Simulation summary

| formula | symmetry | system | theory | remark | result |
|---|---|---|---|---|---|
| Mn2Ge | P63/mmc | - | PBEsol+DMFT | - | long-time d-shell moment in the paramagnet (maximum over sites) 3.236 μ_B; maximum equal-time d-shell moment 3.459 μ_B |
| Y3Pt2Ni | P21/m | Ca dopant on an Y site (next to 1 Ni and 6 Pt), 1 out of 12 | PET-OMat-S (machine-learned potential) | - | ΔE_sub 0.70 eV |
| Ga5Al3P2As6 | Pm | Si dopant on a Ga site (site 5 of 5), 1 out of 10 | r2SCAN | - | cell parameter a 6.845 Å; b-axis lattice constant 4.006 Å; unit cell dimension c 13.10 Å; mean dopant–neighbour distance over the 4 closest atoms 2.367 Å; change in cell volume per atom -0.342 % |
| Sc4SnBiN2 | P-6m2 | O dopant on a N site, 1 out of 8 | SevenNet-l3i5 (machine-learned potential) | - | ΔE_sub -1.96 eV |
| beta-MoGe2 | I4/mmm | Sc substituting for Ge, 1 in 18 | r2SCAN | - | ΔE_sub -0.48 eV |
| lanthanum diiodide (LaI2) | Cm | neutral La-site vacancy, 36-atom supercell | r²SCAN+D3(BJ) | - | density of states within about 0.4 eV of the Fermi energy 0.665 states/eV per atom |
| Ta2NbCN2 | P3m1 | (11-20) surface, 8.9 Å film | HSE06 | - | density of states within about 0.2 eV of the Fermi energy 0.303 states/eV per atom |
| HfTiPt2Se8 | C2 | neutral Ti antisite on the Pt site (site 1 of 2), 36-atom supercell, referenced to the pure elements | LDA | doubtful: it includes the strain energy of another functional's geometry | formation enthalpy -2.23 eV |
| SrO4Cl2 | Ccce | ultrathin sheet, layer number N = 1 | rev-vdW-DF2 | - | ionization potential (IP) 4.97 eV |
| Ti3ZrO | Pm-3m | - | PBEsol+DMFT | - | long-time d-shell moment in the paramagnet (maximum over sites) 0.148 μ_B; maximum equal-time d-shell moment 1.620 μ_B; mass enhancement m*/m 1.192 |
| aluminum tetraoxycarbide (Al4CO4) | Cmc21 | As dopant on a C site, 1 out of 6 | r²SCAN+rVV10 | - | ΔE_sub 3.28 eV |
| BaYMnS4 | P21/m | Cs dopant on a Ba site, 1 out of 4 | TM | doubtful: it includes the strain energy of another functional's geometry | ΔE_sub 2.62 eV |